Simulation summary

With DFT (PBEsol), we obtain for the (11-20) surface of HfTi2MoN4 in P-3m1 (4.4 Å film) a surface energy σ of 2.70 J/m².
With DFT-LDA, we obtain for the (112̄0) facet of SrPtSb in P6̄m2 (11.3 Å film) a work function of 4.04 eV.
Calculations on the (110) facet of AgTeF₆ in Fm3̄m (9.1 Å film) with DFT (PBEsol) yield a density of states within about 0.2 eV of the Fermi energy of 0.152 states/eV per atom.
Calculations on the neutral O interstitial (Oᵢ) in BaMg₃La₂ in P4/mmm (24-atom cell) with MS-PBEl yield a density of states within about 0.4 eV of the Fermi energy of 0.949 states/eV per atom.
With r2SCAN+D3(BJ)-ATM, we obtain for a P-for-O substitution (P_O) (site 4 of 6) in aluminium niobate (AlNbO₄) in P2 (1 in 24) (remark: doubtful: differences from other cells or methods may come from unequal k-meshes, smearings or other settings) a highest spin magnetic moment among all atomic sites of 0.473 Bohr magnetons.
With DD-RSH-CAM, we obtain for Sr2CuF6 in Cmce a calculated occupied-unoccupied gap of 11.54 eV and a highest spin magnetic moment among all atomic sites of 0.919 Bohr magnetons.
With hybrid DFT (HSE06), we obtain for a neutral vacant Zn site (Va_Zn) (site 1 of 6) in MgCdZn₆O₈ in Pm (32-atom cell) a calculated largest spacing between adjacent energy levels near the Fermi level of 1.484 eV, a calculated occupied-unoccupied gap of 0.356 eV, a net spin magnetization integrated over the cell of 2 Bohr magnetons and a highest spin magnetic moment among all atomic sites of 0.510 Bohr magnetons.
With DFT (r2SCAN), we obtain for the (001) facet of SrPb₂F₆ in Immm (18.6 Å film) a surface energy σ of 0.33 J/m².